| Formula | Case | Theory | Remark | Result |
|---|---|---|---|---|
| gaseous BuPO3H2 | name: butylphosphonic acid | G0W0@ωB97X-D3(BJ)//ωB97X-D3(BJ) | - | binding energy of occupied level 13 (counted from the highest, with levels of like energy grouped) 16.3 eV; binding energy of occupied level 14 (counted from the highest, with levels of like energy grouped) 16.7 eV; binding energy of occupied level 15 (counted from the highest, with levels of like energy grouped) 18.6 eV; binding energy of occupied level 16 (counted from the highest, with levels of like energy grouped) 19.7 eV |
| In-Ga-Zn oxide (amorphous, 4:1:1 metal atomic ratio) | O atom (bonded to 4 In; 2.97 Å from the defect) at an O vacancy (charge +2; the missing O was bonded to 4 In; nearest metals In at 2.2 Å, In at 2.4 Å, In at 2.5 Å, In at 2.7 Å and In at 3.6 Å) | HSE06 on r2SCAN geometries | such values missed their lab check; a learned potential made the glass | quadrupole coupling C_Q of ¹⁷O -4.21 MHz |
| sinoite (Si2N2O) | N-H pair (N_O–H_i), most favourable atomic arrangement for each defect charge | DD-r2SCAN | not checked against measurements | lowest principal value of the elastic dipole (positive if it expands the crystal) (charge 0) -1.7 eV; middle principal value of the elastic dipole (positive if it expands the crystal) (charge 0) 0.6 eV; highest principal value of the elastic dipole (positive if it expands the crystal) (charge 0) 3.9 eV |
| Pt_4 on hydroxylated monoclinic HfO2(-111), terminal OH density 2.3 nm⁻², bridging OH density 2.3 nm⁻² | minimum-energy configuration found, non-reacted with the surface | rev-vdW-DF2 | the same calculation in r2SCAN+rVV10 missed its lab check; rests on an intact structure that is metastable against reacting with the surface | energy to split into adsorbed clusters of 2 and 2 atoms 3.11 eV |
| a free-standing (0001) film of 4 cation layers cut from hexagonal (P-3m1) La2O3 | indexed on a 3.9 × 3.9 × 6.1 Å cell, 2×2 cell, with 3 HCl taken up on each face per 53 Å² cell | r2SCAN+rVV10 | not checked against measurements; the film left that phase as it relaxed, and what it became depends on the search; the phase may yet survive in DFT | excess energy per surface area (mean of both faces, relative to the crystal and free HCl at 0 K) -1.149 J/m²; energy relative to the bulk hexagonal (P-3m1) phase and free HCl at 0 K -478.8 meV per cation; energy change from the bare film (per HCl taken up, negative if favorable) -2.359 eV |
| gaseous TaCl2(OH)⁻ | doublet, rearranged, anion of: dichloro(hydroxo)tantalum | PBE0-D3(BJ)//ωB97X-D3(BJ) | - | electronic energy of the quartet relative to the doublet 0.09 eV |
| SiHCl3* dissociation to SiHCl2* and Cl* on the Ni/Si-terminated NiSi(111) surface at a preadsorbed CH2CHCH2 coverage of 1.7 nm⁻² | cell cross-section 1.16 nm^2 | harmonic transition-state theory on rev-vdW-DF2 | this method missed its lab check on clean surfaces' barriers; any barrier to entering the layer is left out; the saddle is mainly another motion than the bond's breaking | log10 of the reaction probability per collision from the gas (300 °C, if the layer doesn't block it) -2.3 |
| reaction Zr(N(CH3)2)3(Cp)* → Zr(cyclo[CCHCHCHCH])(N(CH3)2)3* + H* on Si-terminated ZrSi2(021) (axes c < a < b) | - | rev-vdW-DF2 | this method missed its lab check | activation barrier from the adsorbed reactant 0.52 eV; energy of the transition state relative to the gas-phase reactant -0.85 eV |